1. monoclinic NbMoAs2 (1 0 1) surface [P21/m, No. 11]: r2SCAN electron work function 4.7 eV
2. monoclinic Mg3ZrO5 [C2/m, No. 12]: r2SCAN enthalpy of formation -3.2 eV atom⁻¹
3. monoclinic ordered Zr0.5Ti0.5CrGe [P21/m, No. 11]: r2SCAN V/N 16 Å³/atom
4. hexagonal NiO [P63/mmc, No. 194]: r2SCAN+U+rVV10 magnetization M 0.0 Bohr magnetons per atom
5. rhombohedral Co9Au6O20 [R-3m, No. 166]: r2SCAN+U crystal density 8.00 g/cm³, density of states at the Fermi level 0.061 per eV per atom
6. triclinic ScGa5As [P1, No. 1]: r2SCAN magnetization M 0.0 Bohr magnetons per atom
7. Ni3Sc2O6 [C2/m]: r2SCAN+U V/N 11 Å³/atom
8. ScTa6Ge [Pm]: r2SCAN (remark: the magnetic order is undecided) magnetization M 0.0 Bohr magnetons per atom
9. orthorhombic YMnInO5 [Pnma, No. 62]: r2SCAN+U V/N 12 Å³/atom
10. Li2Fe2Ru2O9 [P-3c1]: r2SCAN bulk elastic modulus 165 GPa
11. PdHf2O6 [C2/c]: r2SCAN magnetization M 0.0 Bohr magnetons per atom
12. tetragonal Ca7LaCo8N8 [P-4m2, No. 115], double counting: fixed, bands: r2scan, kelvin: 600: r2SCAN+DMFT at 600 K with a fixed double counting percentage of magnetic-ion-derived states at the poorer edge of the DMFT gap Eg, reported as 0 if Eg is zero or set by a wide band 0.00 %
13. monoclinic Cs3MnI6 [P21/c, No. 14]: r2SCAN+U+rVV10 bulk elastic modulus 10 GPa
14. SrCoN [P42/mmc]: r2SCAN V/N 17 Å³/atom
15. orthorhombic FeTiB2O6 [Immm, No. 71]: r2SCAN+U V/N 10 Å³/atom
16. clinoenstatite (MgSiO3) [P21/c]: r2SCAN+rVV10 magnetization M 0.0 Bohr magnetons per atom
17. tetragonal V4MnFe3 (2 0 3) surface [P4/mmm, No. 123]: r2SCAN specific surface energy 2.7 J/m²
18. tetragonal Hg3BeS4 [I-42m, No. 121]: r2SCAN+rVV10 calculated smallest direct gap 0.79 eV
19. BaCr2As2 [I4/mmm]: r2SCAN enthalpy of formation -0.7 eV atom⁻¹
20. MoMn3Si2C2 [P3m1]: r2SCAN magnetization M 0.0 Bohr magnetons per atom
21. rhombohedral Au2HfS3 [R-3m, No. 166]: r2SCAN+rVV10 V/N 20 Å³/atom
22. monoclinic InNbWN4 [Cm, No. 8]: r2SCAN enthalpy of formation -0.5 eV atom⁻¹
23. orthorhombic ThNI [Pmmn, No. 59]: vdW-DF-cx calculated bandgap energy 2.6 eV
24. rhombohedral Nb4Mn3Be6 [R-3m, No. 166]: r2SCAN magnetization M 0.0 Bohr magnetons per atom
25. rhombohedral GdBiO3 [R-3, No. 148]: r2SCAN V/N 16 Å³/atom
26. tetragonal LiMn4C3 [P4/mmm, No. 123]: r2SCAN (remark: the magnetic order is undecided) magnetization M 0.0 Bohr magnetons per atom
27. monoclinic AgMn2AlTe4 [C2, No. 5]: HSE06 calculated smallest direct gap 1.82 eV, bandgap calculated with spin–orbit coupling (SOC) 1.60 eV
28. Ta4Mn5CoAl2 [Amm2], (311) surface: r2SCAN specific surface energy 2.6 J/m²
29. orthorhombic SrCa2H6 [Pnma, No. 62]: r2SCAN enthalpy of formation -0.7 eV atom⁻¹
30. wurtzite InBi: r2SCAN+rVV10 bulk elastic modulus 38 GPa
31. orthorhombic CaIn2O2 [Ibam, No. 72]: r2SCAN calculated bandgap energy 0.0 eV
32. orthorhombic PdInF5 [C2221, No. 20]: r2SCAN magnetization M 0.0 Bohr magnetons per atom